{"formula": "IrAl", "sg": "Pm-3m", "case": "P bound to the Al vacancy, P coordination: 8 Ir + 6 Al", "xc": "PBEsol on rescaled r2SCAN geometries", "remark": "not checked against measurements; the real crystal is probably full of vacancies, unlike this ideal one; the small cell strains the interstitial, raising its energy", "interstitial P–vacancy binding energy without zero-point correction (positive = attractive) [eV]": 4.81, "P–vacancy binding energy (relative to interstitial P, positive for attraction, with r2SCAN ZPE correction) [eV]": 4.86}
{"formula": "(3-aminopropyl)triethoxysilane adsorbed on 4H-SiC(0001), with one OH on each top Si atom", "case": "0.56 intact molecules per nm²", "xc": "r2SCAN+rVV10", "remark": "not checked against measurements; an idealized termination", "ΔE_ads (negative means binding) [eV]": -1.24}
{"formula": "gaseous IrCl2Br2", "case": "name: dibromodichloroiridium", "xc": "ωB97M-V//ωB97X-D3(BJ)", "remark": "a ground state's spin is unsure; spin-contaminated", "Ir 5d contribution to the orbital from which the electron is removed in vertical ionisation [%]": 47, "Cl 3p contribution to the orbital from which the electron is removed in vertical ionisation [%]": 32, "Br 4p contribution to the orbital from which the electron is removed in vertical ionisation [%]": 20, "√⟨r²⟩ of the orbital emptied upon vertical ionization [Å]": 2.0}
{"formula": "clean (0001) facet of Ru", "case": "reaction OctPO3H2 → C8H18O3P* + H* (by O-H scission; OctPO3H2 = octylphosphonic acid), surface cell area 1.57 nm²", "xc": "r2SCAN+rVV10", "remark": "this method missed its lab check on barriers; crowded by its periodic images", "transition-state energy relative to the adsorbed state [eV]": 0.29, "apparent activation energy relative to the separated reactants [eV]": -2.04}
{"formula": "atomic Cl on bare beta-Ga2O3(010)", "case": "at an adsorbate coverage of 0.73 per square nanometre", "xc": "r2SCAN+rVV10", "remark": "the gap nearly closes, so it's sensitive to the cell and method; the surface is metastable, as it has a lower form", "net charge of the adsorbed species by Bader partitioning [e]": -0.57, "vacuum level shift ΔE_vac due to adsorption [eV]": 0.20, "absolute value of the Hirshfeld magnetic moment on the adsorbate [μ_B]": 0.00}
{"formula": "SiHBr2⁺ formation from gas-phase SiHBr3 (e⁻ + SiHBr3 → SiHBr2⁺ + Br + 2e⁻)", "xc": "B2GP-PLYP-D3(BJ)//ωB97X-D3(BJ)", "remark": "not checked against measurements", "minimum energy thermochemically required for the reaction at 0 K [eV]": 11.42}
{"formula": "rocksalt-structured AlN with substitutional In at a cation fraction of 41.7%", "case": "zero external stress, random alloy modelled by one Al28In20N48 SQS", "xc": "HSE06 on r2SCAN+rVV10 geometries", "remark": "not checked against measurements", "valence band offset relative to the wurtzite phase (anion-aligned) [eV]": 0.59, "shift of the conduction band minimum from its wurtzite-phase value, referenced to the anions [eV]": 1.00}
{"formula": "Fe on Se's site in free-standing monolayer 2H-MoSe2", "xc": "DFT-HSE06", "remark": "such sites, shapes and spins missed their lab check", "total magnetic moment (spin only) in charge state +1 [μ_B]": 3, "dNN(Fe–Mo), q = +1 [Å]": 2.62, "Bader charge on Fe (q = +1) [e]": 0.44, "dNN(Fe–Mo), q = 0 [Å]": 2.60, "Bader charge on Fe (q = 0) [e]": 0.44, "total magnetic moment (spin only) in charge state -1 [μ_B]": 5}
{"formula": "decomposition of NH3* to NH2* + H* over Mo(110) in the presence of coadsorbed cyclopentadienyl (Cp) at 2.3 nm⁻²", "case": "supercell area of 1.75 nm²", "xc": "optB88-vdW//rev-vdW-DF2", "remark": "the same calculation in rev-vdW-DF2 missed its lab check on clean surfaces' barriers", "activation barrier relative to the adsorbed reactant [eV]": 0.71, "Ea of the reverse step, with the products adsorbed apart as the reference [eV]": 1.63}
{"formula": "gas-phase dissociative ionization e⁻ + SnH2(OMe2) → SnH2⁺ (as loosely held pieces) + Me2O + 2 e⁻", "xc": "CCSD(T)//ωB97X-D3(BJ)", "remark": "not checked against measurements", "minimum energy thermochemically required for the reaction at 0 K [eV]": 8.41}
{"formula": "alpha-Al2O3", "sg": "R-3c", "case": "H at an interstitial site next to Al-site Y (H_i–Y_Al), charge +1, C1 symmetry, local vibrational mode: the 2nd highest of 3, a bend or wag of H across its bond to O", "xc": "DFT-r2SCAN", "wave number within the harmonic approximation [cm-1]": 1244, "harmonic vibrational frequency of the deuterated defect (H → D) [cm-1]": 920}
{"formula": "AlF3(s)", "sg": "R-3c", "case": "etch reaction AlF3(s) + HNMe2(g) → AlF2(NMe2)(g) + HF(g)", "xc": "HSE06-D3(BJ)//r2SCAN+rVV10", "remark": "only r2SCAN+rVV10 has a lab check's verdict", "energy of the overall reaction per atom removed [eV]": 3.97}